{"formula": "NiS", "sg": "R3m", "case": "on the lattice of NiSe", "xc": "PBEsol", "density of states within about 0.2 eV of the Fermi level [states/eV per atom]": 0.625}
{"formula": "TiNbCu₄", "sg": "Amm2", "case": "-1% (001) biaxial strain", "xc": "PBEsol", "calculated band gap [eV]": 0.00}
{"formula": "IrCu₇", "sg": "P4/mmm", "case": "[110] axis strained uniaxially by +0.75%", "xc": "PBEsol", "density of states within about 0.2 eV of the Fermi level [states/eV per atom]": 0.475, "energy relative to the unstrained cell [meV/atom]": 0.343, "uniaxial stress, positive in tension [GPa]": 1.156}
{"formula": "Fe9Pt2Ni", "sg": "P4/mmm", "xc": "EAM (force field)", "remark": "doubtful: it relaxed to a cell whose proportions differ from the given one's by over 8%; without LO-TO splitting", "top optical phonon [cm⁻¹]": 320}
{"formula": "Na2LiAlH6", "sg": "Fm-3m", "case": "+2% uniaxial strain along [110], other dimensions held", "xc": "r²SCAN", "remark": "doubtful", "hole mass (harmonic mean over directions) [m_e]": 0.651}
{"formula": "Eu₂GeP₂", "sg": "Ibam", "xc": "PBE+U", "volume [Å³ per atom]": 25.7}
{"formula": "Cd₆S₃Se₂Te", "sg": "Cm", "case": "[100] axis strained uniaxially by +1%", "xc": "Stillinger-Weber (force field)", "energy relative to the unstrained cell [meV/atom]": 0.722, "uniaxial stress, positive in tension [GPa]": 0.845}
{"formula": "HfSTe", "case": "two-dimensional crystal", "xc": "LDA+SOC", "density of states within about 0.2 eV of the Fermi level [states/eV per atom]": 0.251}
{"formula": "Mg4SnSiO8", "sg": "F-43m", "case": "+3% biaxial strain in the (001) plane", "xc": "PBE", "remark": "doubtful", "hole mass (harmonic mean over directions) [m_e]": 3.213}
{"formula": "Ga2PAs", "sg": "P3m1", "observed": "GaP0.5As0.5 (alloy, F-43m): smallest direct gap 2.04 eV (polycrystal, 1e+17 carriers per cm³, 300 K, electroreflectance)", "xc": "HSE06+D3(BJ)", "calculated smallest direct gap [eV]": 1.697}
{"formula": "In2Sb2S3Se3", "sg": "R3m", "case": "at 1 GPa", "xc": "optB88-vdW", "calculated smallest direct gap [eV]": 0.892}
{"formula": "MoS₂", "case": "two-dimensional crystal, biaxially strained in plane by -1.2%", "xc": "HSE06@PBE", "calculated smallest direct gap [eV]": 2.510}